Calculated properties

compound & case & theory & remark & direct NMP hole capture cross section, 300 K, charge state +2 [cm²] & direct NMP hole capture cross section, 450 K, charge state +2 [cm²] & direct multiphonon hole capture coefficient at 300 K for the defect in charge state +2 [cm³/s] & activation energy of the hole capture cross section near 300 K for charge state +2 [eV] \\
\hline
zincite (ZnO) & defect pair of In substituting for Zn and a missing O atom (InZn–VO), total spin moment of 0 μB in the +3 charge state and 1 μB in the +2 charge state, with a metastable structure in the +2 charge state & HSE06 + one-dimensional multiphonon theory & one charge is never the lowest (negative U); the pair isn't bound at some charges; one vibration describes it poorly; other routes probably dominate; the repulsion is overstated; such values missed their lab check badly, and real capture can be far faster & 3.8e-24 & 3.8e-23 & 3.4e-17 & 0.16 \\